{"compound": "SrCu9Ge4", "space_group": "I4/mcm", "method": "DFT-r2SCAN", "volume-normalised absorption cross-section of a small spherical particle in water over 400–700 nm [μm²/μm³]": 16, "volume-normalised absorption cross-section of a small spherical particle in water over 700–1350 nm [μm²/μm³]": 3.5}